Computed values

Task: estimate the LDA (VWN) result for Mg3ZnSO3 (Amm2) (remark: doubtful: it includes the strain energy of another functional's geometry).
Answer: energy of mixing from Mg3ZnO4 and Mg3ZnS4 in the Cmmm structure 202.8 meV/atom